Calculated properties

crystal	symmetry	case	functional	remark	result
tantalum diboride	P6/mmm	point defect Ge_Ta	RPBE on r2SCAN geometries	not checked against measurements	heat of solution of germanium (references: bulk Ge and bulk Ta) 4.42 eV
amorphous ZrSiO4	-	one Kr atom, at one cell's lowest site, centred 2.37 Å from the nearest atom of the undisturbed glass, closest contact Kr to O 2.79 Å	PBE0-D3(BJ) on r2SCAN+rVV10 geometries	not checked against measurements; a learned potential made the glass	energy of solution from the gas phase (negative if energetically favourable) 0.54 eV
added Ru atom in a-SrTiO₃	-	q = +1, E_F = E_g/2 above the VBM, average of the lowest-energy sites of all cells	PBEsol on r2SCAN geometries	not checked against measurements; a learned potential made the glass	formation energy in the Ru-rich limit (bulk Ru reference) 2.08 eV; formation energy with μ_Ru set to the energy of an isolated Ru atom -5.68 eV
dinickel silicide	Pnma	point defect Heᵢ, most stable site, He next to 2 Ni, host Ni displaced off the lattice sites, He taken from He gas	PBEsol on rescaled r2SCAN geometries	not checked against measurements	energy of solution ΔE_sol (ZPE not included) 4.72 eV; ZPE-corrected solution energy (ZPE from r2SCAN) 4.84 eV
amorphous-phase GeSe₂	-	one HCl molecule, guest in the most stable position of one cell, its centre 1.82 Å from the nearest atom of the empty glass, nearest guest–host pair H–Se at 2.30 Å	r2SCAN on r2SCAN+rVV10 geometries	not checked against measurements; a learned potential made the glass; counted from a lower form of the glass	energy of solution from the gas phase (negative if energetically favourable) -0.18 eV
added Co atom in a-GeO₂	-	q = +1, E_F = E_g/2 above the VBM, average of the lowest-energy sites of all cells	r2SCAN+rVV10 on r2SCAN geometries	not checked against measurements; a learned potential made the glass	formation energy in the Co-rich limit (bulk Co reference) 0.57 eV; formation energy with μ_Co set to the energy of an isolated Co atom -4.32 eV
an extra W atom in amorphous Zr2Al2O7	-	charge 0, mean over cells' lowest sites	r²SCAN	not checked against measurements; a learned potential made the glass; an electronic state is unsure	formation energy in the W-rich limit (bulk W reference) 4.42 eV; formation energy with μ_W set to the energy of an isolated W atom -3.50 eV
added Ni atom in a-SrTiO₃	-	q = +3, E_F = E_g/2 above the VBM, average of the lowest-energy sites of all cells	r2SCAN+rVV10 on r2SCAN geometries	not checked against measurements; a learned potential made the glass	formation energy in the Ni-rich limit (bulk Ni reference) 1.33 eV; formation energy with μ_Ni set to the energy of an isolated Ni atom -3.52 eV